{"compound": "Sr4Ga(CN2)N3", "space_group": "P21/c, No. 14", "method": "r2SCAN", "calculated minimum vertical gap between the valence and conduction bands [eV]": 1.91}